Computed values

crystal; symmetry; theory; result
Ge3Mn2RhSc3; Amm2, No. 38; DFT (r2SCAN); "elastic shear modulus 68.7 GPa; Young's modulus 170 GPa; Poisson's ratio (μ) 0.24; density 6.11 g/cm^3; bulk modulus 107 GPa; elastic anisotropy (universal index) 0.13"
Ca4Cu3Ge; Pmm2; DFT (r2SCAN); "interband part of Im ε(ω) at a photon energy of 3 eV 7.4; interband part of Im ε(ω) at a photon energy of 5 eV 4.1"